{"formula": "Mg2AgBi", "sg": "P4/mmm", "xc": "r²SCAN", "bare conduction-electron plasma energy Ep [eV]": 6.34, "minimum Drude plasma frequency over polarization directions [eV]": 5.57, "lowest bulk plasmon energy [eV]": 11.98, "localised surface plasmon Q factor (−ε1/ε2) for 633 nm light": 0.49, "solar absorptance of an opaque sample [%]": 33, "visible light transmittance of a 10 nm film [%]": 22}
{"formula": "Pd6Al2P", "sg": "P-62m", "xc": "r²SCAN", "bare conduction-electron plasma energy Ep [eV]": 4.40, "minimum Drude plasma frequency over polarization directions [eV]": 3.84, "lowest bulk plasmon energy [eV]": 16.04, "solar absorptance of an opaque sample [%]": 43, "visible light transmittance of a 10 nm film [%]": 18, "width of the hyperbolic region [eV]": 0.00}
{"formula": "IrCu8", "sg": "I4/mmm", "xc": "r²SCAN", "bare conduction-electron plasma energy Ep [eV]": 5.58, "minimum Drude plasma frequency over polarization directions [eV]": 5.36, "localised surface plasmon Q factor (−ε1/ε2) for 633 nm light": 0.53, "solar absorptance of an opaque sample [%]": 33, "visible light transmittance of a 10 nm film [%]": 23, "width of the hyperbolic region [eV]": 0.00}
{"formula": "titanium monosulfide (TiS)", "sg": "Pnma", "xc": "r²SCAN", "bare conduction-electron plasma energy Ep [eV]": 2.35, "minimum Drude plasma frequency over polarization directions [eV]": 1.82, "lowest bulk plasmon energy [eV]": 21.33, "solar absorptance of an opaque sample [%]": 46, "visible light transmittance of a 10 nm film [%]": 30, "width of the hyperbolic region [eV]": 0.00}
{"formula": "NbV2Mn3", "sg": "P4/mmm", "xc": "r²SCAN", "bare conduction-electron plasma energy Ep [eV]": 2.58, "minimum Drude plasma frequency over polarization directions [eV]": 0.96, "lowest bulk plasmon energy [eV]": 15.61, "solar absorptance of an opaque sample [%]": 41, "visible light transmittance of a 10 nm film [%]": 17, "width of the hyperbolic region [eV]": 0.00}
{"formula": "Mg4Cu2In3", "sg": "C2/m", "xc": "r²SCAN", "bare conduction-electron plasma energy Ep [eV]": 6.32, "minimum Drude plasma frequency over polarization directions [eV]": 5.42, "lowest bulk plasmon energy [eV]": 11.80, "localised surface plasmon Q factor (−ε1/ε2) for 633 nm light": 0.60, "solar absorptance of an opaque sample [%]": 24, "visible light transmittance of a 10 nm film [%]": 14}
{"formula": "Y3RhZn", "sg": "Fmmm", "xc": "r²SCAN", "bare conduction-electron plasma energy Ep [eV]": 2.44, "minimum Drude plasma frequency over polarization directions [eV]": 2.11, "lowest bulk plasmon energy [eV]": 12.26, "localised surface plasmon Q factor (−ε1/ε2) for 633 nm light": 0.28, "solar absorptance of an opaque sample [%]": 43, "visible light transmittance of a 10 nm film [%]": 32}
{"formula": "Pa4OsRh3", "sg": "Pmm2", "xc": "r²SCAN", "bare conduction-electron plasma energy Ep [eV]": 4.28, "minimum Drude plasma frequency over polarization directions [eV]": 3.14, "lowest bulk plasmon energy [eV]": 14.33, "solar absorptance of an opaque sample [%]": 42, "visible light transmittance of a 10 nm film [%]": 19, "width of the hyperbolic region [eV]": 0.00}
{"formula": "CrFeIr2", "sg": "Pmmm", "xc": "r²SCAN", "bare conduction-electron plasma energy Ep [eV]": 4.21, "minimum Drude plasma frequency over polarization directions [eV]": 4.09, "localised surface plasmon Q factor (−ε1/ε2) for 633 nm light": 0.07, "solar absorptance of an opaque sample [%]": 34, "visible light transmittance of a 10 nm film [%]": 10, "width of the hyperbolic region [eV]": 0.00}
{"formula": "NiCu3", "sg": "Fm-3m", "xc": "r²SCAN", "bare conduction-electron plasma energy Ep [eV]": 6.17, "localised surface plasmon Q factor (−ε1/ε2) for 633 nm light": 0.63, "solar absorptance of an opaque sample [%]": 30, "visible light transmittance of a 10 nm film [%]": 27, "⟨ε2^inter⟩ (800–2500 nm)": 29}
{"formula": "MnCo2GaN", "sg": "P4/mmm", "xc": "r²SCAN", "bare conduction-electron plasma energy Ep [eV]": 3.63, "minimum Drude plasma frequency over polarization directions [eV]": 3.11, "lowest bulk plasmon energy [eV]": 7.71, "solar absorptance of an opaque sample [%]": 50, "visible light transmittance of a 10 nm film [%]": 33, "width of the hyperbolic region [eV]": 0.00}
{"formula": "Ti5Si3O", "sg": "P63/mcm", "xc": "r²SCAN", "bare conduction-electron plasma energy Ep [eV]": 2.65, "minimum Drude plasma frequency over polarization directions [eV]": 2.18, "lowest bulk plasmon energy [eV]": 18.01, "solar absorptance of an opaque sample [%]": 46, "visible light transmittance of a 10 nm film [%]": 23, "width of the hyperbolic region [eV]": 0.00}